Calculated properties

Formula & System & Functional & Remark & Result \\
\hline
(0001)-cut slab of B4 (wurtzite, P63mc) GaN with 6 cationic layers and vacuum on both sides & bare & r2SCAN+rVV10 & not checked against measurements & mean bond distance from N to its 4 nearest-neighbor cations at the surface the polarization points toward 1.96 Å; average Bader charge of N_4c on the P+ surface -1.59 e \\
freestanding (100)-oriented antipolar Pbca HfO$_{2}$ thin film with a thickness of 6 cation layers & indexed on a 10.0 × 5.2 × 5.0 Å cell, with 2 × (O replaced by NH) on each face per 26 Å² cell & r2SCAN+rVV10 & not checked against measurements & mean bond length of N bound to 4 cations (inside the film) 2.09 Å; mean Bader charge of N bound to 4 cations (inside the film) -1.64 e \\
slab model of the orthorhombic Pca21 Hf$_{0.5}$Zr$_{0.5}$O$_{2}$ (101) surface (free-standing, 8 cation layers) & polar axis c, Hf and Zr in alternate planes, with 1 × (O replaced by N on the positive face and O replaced by F on the negative face) per 37 Å² cell & r2SCAN+rVV10 & not checked against measurements & mean bond length of N bound to 4 cations (inside the film) 2.15 Å; mean Bader charge of N bound to 4 cations (inside the film) -1.65 e \\
slab model of the orthorhombic Pca21 ZrO$_{2}$ (110) surface (free-standing, 8 cation layers) & polar axis c, with 3 × (O replaced by NH) on each face per 37 Å² cell & r2SCAN+rVV10 & not checked against measurements & mean bond length of N bound to 4 cations (inside the film) 2.16 Å; mean Bader charge of N bound to 4 cations (inside the film) -1.64 e \\